Calculated properties

IrAl [Pm-3m, #221], Ti diffusion via vacancies, substituting for Al, as a complex with a vacant Al site by optB86b-vdW on r2SCAN geometries (remark: the same calculation in r2SCAN missed its lab check) -> E_a for diffusion at constant c_v 3.26 eV
NbN (niobium nitride) [P-6m2, #187], Y diffusion via vacancies, substituting for Nb, as a complex with a vacant Nb site by optB86b-vdW on r2SCAN geometries (remark: the same calculation in r2SCAN missed its lab check) -> E_a for diffusion at constant c_v 2.38 eV
VN (vanadium nitride) [P-6m2, #187], Zn diffusion via vacancies, V-site substitutional–vacancy pair, vacancy also on the V site by RPBE on r2SCAN geometries (remark: the same calculation in r2SCAN missed its lab check; a structure wasn't relaxed in its final electronic state) -> E_a for diffusion at constant c_v 2.00 eV
RuTi [Pm-3m, #221], Cr diffusion via vacancies, substituting for Ti, as a complex with a vacant Ti site by optB86b-vdW on r2SCAN geometries (remark: the same calculation in r2SCAN missed its lab check; an upper bound) -> E_a for diffusion at constant c_v 2.56 eV
Ni2Al3 [P-3m1, #164], Mn diffusion via vacancies, substituting for Al, as a complex with a vacant Al site by optB86b-vdW on r2SCAN geometries (remark: the same calculation in r2SCAN missed its lab check; an upper bound) -> E_a for diffusion at constant c_v 0.66 eV
HfC [Fm-3m], Mn migration by the vacancy mechanism, on Hf's site, paired with a vacancy of Hf by r²SCAN (remark: this method missed its lab check; a lower path may be missing) -> E_a for diffusion at constant c_v 4.06 eV
HfB2 [P6/mmm], Ir migration by the vacancy mechanism, on Hf's site, paired with a vacancy of Hf by PBEsol on r2SCAN geometries (remark: the same calculation in r2SCAN missed its lab check; may not be converged with the cell's size) -> E_a for diffusion at constant c_v 4.62 eV
AuAl2 (purple plague) [Fm-3m, #225], Ir diffusion via vacancies, substituting for Al, as a complex with a vacant Al site by RPBE on r2SCAN geometries (remark: the same calculation in r2SCAN missed its lab check) -> E_a for diffusion at constant c_v 0.52 eV
RuSi (ruthenium monosilicide) [Pm-3m, #221], Au diffusion via vacancies, substituting for Ru, as a complex with a vacant Ru site by r²SCAN (remark: this method missed its lab check; may not be converged with the cell's size; an upper bound) -> E_a for diffusion at constant c_v 3.37 eV
Ru2Al3 [I4/mmm, #139], Y diffusion via vacancies, substituting for Ru, as a complex with a vacant Ru site by r²SCAN (remark: this method missed its lab check; an upper bound) -> E_a for diffusion at constant c_v 2.46 eV
MoC (molybdenum monocarbide) [P-6m2, #187], Pd diffusion via vacancies, substituting for C, as a complex with a vacant C site by optB86b-vdW on r2SCAN geometries (remark: the same calculation in r2SCAN missed its lab check; an upper bound) -> E_a for diffusion at constant c_v 2.08 eV
MoP (molybdenum phosphide) [P-6m2, #187], Zn diffusion via vacancies, substituting for Mo, as a complex with a vacant Mo site by RPBE on r2SCAN geometries (remark: the same calculation in r2SCAN missed its lab check; a structure wasn't relaxed in its final electronic state; a saddle isn't fully relaxed) -> E_a for diffusion at constant c_v 3.42 eV
TaN (tantalum nitride) [P-6m2, #187], Sc diffusion via vacancies, substituting for Ta, as a complex with a vacant Ta site by optB86b-vdW on r2SCAN geometries (remark: the same calculation in r2SCAN missed its lab check) -> E_a for diffusion at constant c_v 3.27 eV
MoSi2 (molybdenum disilicide) [I4/mmm, #139], Bi diffusion via vacancies, substituting for Si, as a complex with a vacant Si site by r²SCAN (remark: this method missed its lab check; may not be converged with the cell's size) -> E_a for diffusion at constant c_v -0.17 eV
ScAl [Pm-3m], Re migration by the vacancy mechanism, starting from Re on Sc's site and a vacancy of Sc, whose lowest pair has Re moved to Al's site by r²SCAN (remark: this method missed its lab check) -> E_a for diffusion at constant c_v 1.22 eV
IrSi (iridium monosilicide) [Pnma, #62], Cr diffusion via vacancies, at an Ir lattice site with a paired Ir vacancy, cell axes ordered b < a < c by PBEsol on r2SCAN geometries (remark: the same calculation in r2SCAN missed its lab check) -> E_a for diffusion at constant c_v 3.03 eV